Simulation summary

Calculations on the (010) surface of La2IrPd [Amm2] (7.9 Å film) with mBEEF (remark: doubtful: it includes the strain energy of another functional's geometry) yield a surface energy of 0.93 J/m2.